Computed values

- Pt2RhCu5 (space group I4/mmm): r2SCAN+SOC energy of formation -0.07 eV per atom
- RuRh2Ag (space group P3m1): DFT (LDA) (remark: doubtful: it includes the strain energy of another functional's geometry) energy of formation 0.23 eV per atom
- AlB3N3P (space group Cm, monoclinic): DFT (PBEsol) energy of formation -0.70 eV per atom
- Ti2Mo2SSe7 (space group P3m1, trigonal): rev-vdW-DF2 (remark: doubtful: it includes the strain energy of another functional's geometry) energy of formation -0.87 eV per atom
- Mg2Ge2PN3 (space group C2, monoclinic): DFT (LDA) (remark: doubtful: it includes the strain energy of another functional's geometry) energy of formation -0.67 eV per atom
- LaAlSn (space group P-6m2, hexagonal): DFT (r2SCAN) energy of formation -0.68 eV per atom
- In4GaSb5 (space group Imm2, orthorhombic): DFT (r2SCAN) energy of formation -0.23 eV per atom
- MgCdO2 (space group R-3m, rhombohedral): WC (remark: doubtful: it includes the strain energy of another functional's geometry) energy of formation -1.87 eV per atom
- Hf3NbS8 (space group P-3m1): rVV10 energy of formation -1.53 eV per atom
- Cu2MgSnSSe3 (space group Cm, monoclinic): hybrid DFT (HSE06) energy of formation -0.67 eV per atom
- CsOsF6 (space group R-3m, rhombohedral): DFT (PBEsol) energy of formation -2.19 eV per atom
- SrAl2GaGe (space group Imm2): hybrid DFT (HSE06) (remark: doubtful: it includes the strain energy of another functional's geometry) energy of formation -0.31 eV per atom
- CsNaCdS2 (space group I-4m2, tetragonal): PET-OMAD-S (machine-learned potential) energy of formation -0.97 eV per atom
- LaRh2Si2N (space group I4/mmm, tetragonal): r2SCAN+SOC energy of formation -1.26 eV per atom
- TaTiPd4Zn2 (space group Cmmm, orthorhombic): DFT (LDA) (remark: doubtful: it includes the strain energy of another functional's geometry) energy of formation -0.49 eV per atom
- HfTaRh6 (space group P4/mmm, tetragonal): PET-OMat-S (machine-learned potential) energy of formation -0.69 eV per atom